Computed values

formula & symmetry & system & theory & remark & smallest-magnitude principal value of the ¹⁷O hyperfine tensor [MHz] & intermediate-magnitude principal value of the ¹⁷O hyperfine tensor [MHz] & ¹⁷O HFC principal value A$_{ii}$ (greatest in magnitude) [MHz] & core-polarization contribution to the ¹⁷O isotropic hyperfine coupling constant [MHz] \\
\hline
monoclinic hafnium oxide & - & palladium at the hafnium position, charge -3, spin 1/2, about C1 symmetry, nucleus: O with 2 Hf at 1.94 to 2.05 Å and 1 Pd at 2.09 Å, 2.09 Å from the atom with the most spin & hybrid DFT (HSE06) & - & -39.2 & -39.5 & -59.3 & 4.46 \\
rutile TiO2 & P42/mnm & Os on Ti's site, charge +1, spin 3/2, about D2h symmetry, nucleus: O with 1 Os at 1.94 Å and 2 Ti at 2.00 to 2.01 Å, 1.94 Å from the atom with the most spin, mean of 4 alike & hybrid DFT (HSE06) & - & -4.40 & 5.72 & -9.54 & 5.81 \\
θ-Al2O3 & C2/m & N on O's site next to a vacancy of O, charge 0, spin 1/2, on the O site with 3 Al at a mean 1.83 Å and the O site with 4 Al at a mean 1.93 Å, about Cs symmetry, nucleus: O with 3 Al at 1.76 to 1.88 Å, 3.19 Å from the atom with the most spin, mean of 2 alike & hybrid DFT (HSE06) & this charge is never the stable one & -10.0 & -10.2 & -17.3 & 1.64 \\
MgO & Fm-3m & Pt on Mg's site, charge -1, spin 1/2, about D4h symmetry, nucleus: O with 5 Mg at 1.99 to 2.13 Å and 1 Pt at 2.25 Å, 2.25 Å from the atom with the most spin, mean of 4 alike & hybrid DFT (HSE06) & - & -51.3 & -51.3 & -86.4 & 8.64 \\
rutile tin dioxide & - & palladium at the tin position, charge +1, spin 1/2, about C2v symmetry, nucleus: O with 1 Pd at 1.95 Å and 2 Sn at 2.27 Å, with the most spin & hybrid DFT (HSE06) & - & 54.9 & 60.2 & -289 & 103 \\
HfZrO$_4$ (HZO) & Pc, #7 & nitrogen–yttrium complex ($\mathrm{N_{O}}$–$\mathrm{Y_{Zr}}$), polar orthorhombic phase, Hf and Zr in alternate (001) planes, charge +3, spin 1/2, on the O site with 1 Hf and 2 Zr at a mean 2.11 Å, about C1 symmetry, nucleus: O with 1 N at 1.35 Å, 1 Zr at 2.24 Å, 1 Hf at 2.30 Å and 1 Y at 2.45 Å, 1.35 Å from the atom with the most spin & hybrid DFT (HSE06) & - & 6.22 & 8.86 & -65.4 & 17.8 \\
β-Ga2O3 & C2/m & Al on Ga's site next to Fe on Ga's site, charge 0, spin 5/2, on the Ga site with 6 O at a mean 2.00 Å and the Ga site with 6 O at a mean 2.00 Å, about C1 symmetry, nucleus: O with 3 Ga at 1.86 to 2.08 Å and 1 Fe at 2.05 Å, 2.05 Å from the atom with the most spin & hybrid DFT (HSE06) & - & -7.00 & -7.17 & -15.7 & 2.29 \\
α-quartz silica & - & hafnium–tin complex ($\mathrm{Hf_{Si}}$–$\mathrm{Sn_{Si}}$), charge -1, spin 1/2, about C1 symmetry, nucleus: O with 1 Si at 1.59 Å and 1 Sn at 2.06 Å, 2.06 Å from the atom with the most spin & hybrid DFT (HSE06) & a lower, rearranged state exists & -67.3 & -67.8 & -154 & 23.2 \\